Computed values

When Rb2Y2ZrSe6 [C2/m] is calculated with r²SCAN+rVV10 shifted to the HSE06 gap, the refractive index at 589 nm (perpendicular to the ab plane) is 2.38, the refractive index at 589 nm (along a) is 2.69 and the refractive index at 589 nm (along b) is 2.70. When monoclinic AgKPS3 [C2/m, No. 12] is calculated with r²SCAN+rVV10 shifted to the HSE06 gap, the refractive index at 589 nm (at 29° from a) is 2.33, the refractive index at 589 nm (at 56° from c) is 2.38 and the refractive index at 589 nm (along b) is 2.44. We ran r²SCAN+U shifted to the HSE06 gap on CsSrUCl6 [P-31c] and found that its refractive index at 589 nm (across c) is 1.64 and its refractive index at 589 nm (along c) is 1.62. We ran r²SCAN shifted to the HSE06 gap on monoclinic NpY2Na3S6 [C2/m, No. 12] and found that its refractive index at 589 nm (nearly perpendicular to the ab plane) is 2.22, its refractive index at 589 nm (at 27° from b) is 2.46 and its refractive index at 589 nm (at 27° from a) is 2.66. When rhombohedral PbLiP [R-3m, No. 166] is calculated with r²SCAN shifted to the HSE06 gap + SOC, the refractive index at 589 nm (across c) is 4.62 and the refractive index at 589 nm (along c) is 3.63. When rhombohedral SnIn2Br6 [R3, No. 146] is calculated with r²SCAN+rVV10 shifted to the HSE06 gap, the refractive index at 589 nm (across c) is 2.27 and the refractive index at 589 nm (along c) is 2.26. When RbSi [I41/acd] is calculated with r²SCAN shifted to the HSE06 gap, the refractive index at 589 nm (across c) is 3.51 and the refractive index at 589 nm (along c) is 3.50. When tetragonal HfK2Br5Cl [I4mm, No. 107] is calculated with r²SCAN+rVV10 shifted to the HSE06 gap, the refractive index at 589 nm (across c) is 1.92 and the refractive index at 589 nm (along c) is 1.90. We ran r²SCAN+rVV10 shifted to the HSE06 gap on monoclinic C12H23NO4 [Cc, No. 9] and found that its refractive index at 589 nm (at 14° from a) is 1.54, its refractive index at 589 nm (at 37° from c) is 1.58 and its refractive index at 589 nm (along b) is 1.61. We ran r²SCAN shifted to the HSE06 gap on rhombohedral Ti2BiLiO6 [R3, No. 146] and found that its refractive index at 589 nm (across c) is 2.51 and its refractive index at 589 nm (along c) is 2.35. We ran r²SCAN+rVV10 shifted to the HSE06 gap on monoclinic NpBaK2S4 [P2/m, No. 10] and found that its refractive index at 589 nm (at 35° from c) is 2.05, its refractive index at 589 nm (along b) is 2.26 and its refractive index at 589 nm (at 17° from a) is 2.28. When monoclinic SnAg2SrSe2S2 [C2, No. 5] is calculated with r²SCAN+rVV10 shifted to the HSE06 gap, the refractive index at 589 nm (nearly perpendicular to the bc plane) is 2.67, the refractive index at 589 nm (at 5° from c) is 3.02 and the refractive index at 589 nm (along b) is 3.06.